At the r²SCAN+rVV10 level, Cs3KNa2Y2(O2)F10 [Immm] shows a mean atomic volume of 18.0 Å³/atom.

At the r²SCAN+rVV10 level, KMgBr3 [Pnma] shows a mean atomic volume of 28.2 Å³/atom.

At the r2SCAN meta-GGA level, RaIn4Se7 [P31] shows a mean atomic volume of 32.0 Å³/atom.

At the r²SCAN+rVV10 level, chalcopyrite ZnSiP2 [I-42d] shows a mean atomic volume of 18.8 Å³/atom.

According to r2SCAN meta-GGA, Bi₂S₂Te [R3̄m] has a mean atomic volume of 30.2 Å³/atom.

According to r²SCAN+U, Ba₄NiO₅ [P4/nmm] has a mean atomic volume of 18.7 Å³/atom.

At the r²SCAN+rVV10 level, BaGaN₅P₂ [P2₁2₁2₁] shows a mean atomic volume of 12.7 Å³/atom.

At the r2SCAN meta-GGA level, MnFe2 [Fd-3m] shows a mean atomic volume of 13.0 Å³/atom.